According to r²SCAN, Sc₄RuZn in P4/mmm has an average volume per atom of 20.4 A^3/atom.

According to r²SCAN, Nb₂RhCo in P4/mmm has a D(E) averaged from about 0.2 eV below to about 0.2 eV above EF of 0.895 states/eV per atom.

At the r²SCAN level, Ga at the Co position in Fe₂CoSn₃ in Cmmm (1 in 6) shows a substitution energy of 1.03 eV.

According to r²SCAN, CdZnSn2Sb4 in Ama2 has a D(E) averaged from about 0.4 eV below to about 0.4 eV above EF of 0.137 states/eV per atom.